With rev-vdW-DF2, we obtain for Al(Me-amd)Cl adsorbed on Al/Cu-terminated θ-CuAl2(101) (Me-amd: N,N'-dimethylacetamidinate) a C-C bond length within the adsorbate of 1.49 Å and a Al-Cl bond length within the adsorbate of 2.14 Å. With HISS, we obtain for La on Al's site in α-Al2O3 [R-3c] (net spin 1 μB at charge +1 and 0 μB at charge 0) (remark: such values missed their lab check) an emission width at 0 K (electron capture at charge +1) of 0.83 eV.